AgRh3Ni5 in Fmm2 was studied in r2SCAN meta-GGA, where its E_f equals 0.13 eV atom⁻¹.
tetragonal MgSc5Ni4 in #123 was studied in r2SCAN meta-GGA, where its E_f equals -0.40 eV atom⁻¹.
hexagonal CsLaTe2 in #194 was studied in HSE06 hybrid DFT (remark: doubtful: it includes the strain energy of another functional's geometry), where its E_f equals -1.71 eV atom⁻¹.
Pd4AuSnAs2 in Immm was studied in rev-vdW-DF2 (remark: doubtful: it includes the strain energy of another functional's geometry), where its E_f equals -0.17 eV atom⁻¹.
Within HSE06 hybrid DFT, tetragonal Rh4NiIn5 in #123 (remark: doubtful: it includes the strain energy of another functional's geometry) is found to have an E_f of -0.56 eV atom⁻¹.
monoclinic Ge2TeSeS5 in #8 was studied in HSE06 hybrid DFT (remark: doubtful: it includes the strain energy of another functional's geometry), where its E_f equals -0.03 eV atom⁻¹.
trigonal Pd2AgSn2 in #164 was studied in DFT (PBEsol), where its E_f equals -0.40 eV atom⁻¹.
Within MACE-MPA-0 (machine-learned potential), Hf3TiSe8 in R-3m (remark: doubtful: it includes the strain energy of another functional's geometry) is found to have an E_f of -1.28 eV atom⁻¹.